Calculated properties

## monoclinic Ga₂O₃, V(Ga)-Be(Ga) complex, lowest-energy state along the hop path
DFT (PBEsol) results
remark: the pair may not be bound; a rival form or path lies close; not checked against measurements
relaxation volume ΔV_rel of the -4 charge state, Fermi energy at the valence band edge: -1.7 Å3
trace of the relaxation volume tensor for q = -4, E_F at the CBM: -30.9 Å3

## baddeleyite-type HfO₂, V(O)-S(O) complex, lowest-energy state along the hop path
r2SCAN meta-GGA results
remark: a rival form or path lies close; not checked against measurements
relaxation volume ΔV_rel of the +2 charge state, Fermi energy at the valence band edge: 8.5 Å3
trace of the relaxation volume tensor for q = +2, E_F at the CBM: 10.2 Å3

## bixbyite In₂O₃, Mn(In), most favourable atomic arrangement for each defect charge
r2SCAN meta-GGA results
remark: not checked against measurements
relaxation volume ΔV_rel of the +1 charge state, Fermi energy at the valence band edge: -10.5 Å3
trace of the relaxation volume tensor for q = +1, E_F at the CBM: -5.1 Å3

## wurtzite BeO, Hᵢ-V(Be) complex, most favourable atomic arrangement for each defect charge
HSE06 hybrid DFT results
remark: not checked against measurements
relaxation volume ΔV_rel of the +1 charge state, Fermi energy at the valence band edge: 3.5 Å3
trace of the relaxation volume tensor for q = +1, E_F at the CBM: 11.5 Å3
change in formation energy per unit tensile biaxial strain in the (001) plane for charge state +1 with the Fermi level at the valence band maximum: -18 meV/%
strain sensitivity of the defect formation energy under [100] uniaxial tensile stress, signed minimum over orientations (q = +1, Fermi level at VBM): -19 meV/%
maximum strain derivative of the defect formation energy over orientations, uniaxial tension along [100], charge state +1, Fermi level at the VBM: 4 meV/%

## hexagonal GaN, F(N)-F(N) complex, most favourable atomic arrangement for each defect charge
r2SCAN meta-GGA results
remark: the pair may not be bound; not checked against measurements
relaxation volume ΔV_rel of the +4 charge state, Fermi energy at the valence band edge: 16.7 Å3
trace of the relaxation volume tensor for q = +4, E_F at the CBM: 39.6 Å3
change in formation energy per unit tensile biaxial strain in the (001) plane for charge state +4 with the Fermi level at the valence band maximum: -457 meV/%
strain sensitivity of the defect formation energy under [100] uniaxial tensile stress, signed minimum over orientations (q = +4, Fermi level at VBM): -165 meV/%
maximum strain derivative of the defect formation energy over orientations, uniaxial tension along [100], charge state +4, Fermi level at the VBM: -149 meV/%

## cubic Sc₂O₃ (space group Ia3̄, no. 206), V(O)-N(O) complex, lowest-energy state along the hop path
DFT (PBEsol) results
remark: a rival form or path lies close; not checked against measurements
relaxation volume ΔV_rel of the +1 charge state, Fermi energy at the valence band edge: 3.7 Å3
trace of the relaxation volume tensor for q = +1, E_F at the CBM: 4.7 Å3

## fcc Rh, V(Rh)-Al(Rh) complex, lowest-energy state along the hop path
r2SCAN meta-GGA results
remark: a rival form or path lies close; the same calculation in PBEsol missed its lab check
relaxation volume ΔV_rel: -4.9 Å3

## Cu (space group Fm-3m), Nb on Cu's site
RPBE results
remark: the same calculation in PBEsol missed its lab check
relaxation volume ΔV_rel: 7.7 Å3
slope of the defect formation energy versus biaxial strain in the (111) plane (tensile positive): -78 meV/%
strain derivative of the defect formation energy under uniaxial tension along [100]: -11 meV/%